First-principles data

Within DFT (PBEsol), ordered Mg$_{0.375}$Cd$_{0.25}$Zn$_{0.375}$O in No. 8 (at 12 GPa) is found to have a volume of 11.9 Å³/atom.
ordered Hf$_{0.5}$Zr$_{0.5}$Ti$_2$MoC$_3$ in No. 6 was studied in DFT (PBEsol), where its volume equals 11.9 Å³/atom.
Zr2HfS2Se4 in P3m1 (-1.5% biaxial strain in the (0001) plane) was studied in r²SCAN+rVV10, where its volume equals 24.0 Å³/atom.
AlO$_3$V in No. 12 (spins parallel) was studied in DFT (PBEsol), where its volume equals 9.5 Å³/atom.